Computed values

CHOH adsorbate on Ru(10-15) precovered with ethylcyclopentadienyl at an areal density of 1.8 nm⁻², supercell area of 1.69 nm² / optB88-vdW//rev-vdW-DF2 (remark: the same calculation in rev-vdW-DF2 missed its lab check on clean surfaces) / ΔE$_{form}$ with CH$_{4}$, H$_{2}$O and H$_{2}$ gases as the energy reference 0.76 eV
hydrogen interstitial near the heterointerface of an amorphous La$_{2}$O$_{3}$ film on amorphous SiO$_{2}$, 3.5 Å from interface 2 in a-SiO$_{2}$, bonded to 1 O for q = +1 and to 1 Si for q = -1, E$_{F}$ at the VBM of a-La$_{2}$O$_{3}$, relative to H$_{2}$ molecules / hybrid DFT (HSE06) (remark: one site in one model; includes a wider rearrangement of the stack; not checked against measurements) / E$_{form}$(q = +1) -2.52 eV
Al(CH$_{3}$)$_{3}$I on Al/Cu-terminated η2-CuAl(001) (axis setting b < c < a) / rev-vdW-DF2 (remark: this method missed its lab check) / E$_{f}$ (vs. Al(s), CH$_{4}$(g), HI(g), H$_{2}$(g)) -0.71 eV
NH$_{2}$(ads) on Ir(211) with an initial acetylacetonate coverage of 1.6 per nm², 1.82 nm² cell, acac: acetylacetonate / RPBE//rev-vdW-DF2 (remark: the same calculation in rev-vdW-DF2 missed its lab check on clean surfaces; the layer has a lower arrangement that the search missed; the search may have missed a lower arrangement of the layer) / formation energy w.r.t. NH$_{3}$(g) + H$_{2}$(g) -0.66 eV
SiH$_{3}$SiH$_{2}$ adsorbed on Si-terminated NbSi$_{2}$(10-12) precovered with 16.9 Nb per nm², supercell area of 1.53 nm² / RPBE//rev-vdW-DF2 (remark: the same calculation in rev-vdW-DF2 missed its lab check on clean surfaces; the surface itself rearranges; the layer rearranges into a lower form than its reference; an adsorbed state may be short-lived; the layer is metastable) / formation energy w.r.t. SiH$_{4}$(g) + H$_{2}$(g) -1.96 eV
H_i near the interfaces of the HfO$_{2}$/SiO$_{2}$/Si(001) stack, 2.0 Å into the amorphous HfO2 from interface 3, the second interface of SiO2 with HfO2, bonded to 1 O at charge +1, bonded to 2 Hf at charge -1, Fermi level at the VBM of Si, against H2 molecules / HISS (remark: one site in one model; its depth differs with its charge; not checked against measurements) / E$_{form}$(q = -1) 0.94 eV
O interstitial close to the Si(110)/SiO$_{2}$ interface, 5.7 Å into the amorphous SiO2 from interface 2, bonded to 1 H + 1 O at charge 0, bonded to 1 H + 1 Si at charge -2, Fermi level at the VBM of Si, against O2 molecules / DFT (r2SCAN) (remark: one site in one model; the defect moves or rebonds away from this site; not checked against measurements) / E$_{form}$(q = 0) 1.24 eV / E$_{form}$(q = -1) 1.89 eV
F_i in a-In-Ga-O (In:Ga = 1:5), site where it relaxes to a fluoride ion in the -1 charge state, F coordinated to Ga (1.83 Å) and In (2.15 Å), Fermi level at the CBM, relative to ½F$_{2}$ / HSE06 (relaxed in HSE06) (remark: a learned potential made the glass; not checked against measurements; one site in one model) / E$_{form}$, charge state -1 -3.27 eV
oxygen interstitial near the heterointerface of an amorphous HfO$_{2}$ film on amorphous Al$_{2}$O$_{3}$, 0.1 Å into the amorphous Al2O3 from interface 2, bonded to 1 Al + 2 Hf + 1 O at charge 0, bonded to 1 Al + 2 Hf at charge -2, Fermi level at the VBM of amorphous HfO2, against O2 molecules / HISS (remark: one site in one model; not converged with the cell's size; not checked against measurements) / E$_{form}$(q = 0) 0.87 eV / E$_{form}$(q = -1) 3.41 eV
Cp adsorbed on Si-terminated NiSi2(111) precovered with 7.8 O per nm², 1.15 nm² cell / optB88-vdW//rev-vdW-DF2 (remark: the same calculation in rev-vdW-DF2 missed its lab check on clean surfaces; the layer has a lower arrangement that the search missed; the search may have missed a lower arrangement of the layer; may include a further rebuilding of the surface) / formation energy w.r.t. CH$_{4}$(g) + H$_{2}$(g) 5.14 eV / adsorption energy relative to that on the clean surface (positive = destabilized) 0.04 eV
RhO(CH$_{2}$CHCH$_{2}$) adsorbate on Rh(100) / optB88-vdW//rev-vdW-DF2 (remark: the same calculation in rev-vdW-DF2 missed its lab check) / E$_{f}$ (vs. Rh(s), CH$_{4}$(g), H$_{2}$O(g), H$_{2}$(g)) 2.65 eV
H interstitial near the a-SiO$_{2}$/β-Ga$_{2}$O$_{3}$(-201) interface, 1.5 Å into the amorphous SiO2 from interface 2, bonded to 1 O at charge +1, bonded to 1 Ga at charge -1, Fermi level at the VBM of β-Ga2O3, against H2 molecules / hybrid DFT (HSE06) (remark: one site in one model; the H stays a proton, with its electrons on the stack's own atoms; not checked against measurements) / E$_{form}$(q = 0) 1.11 eV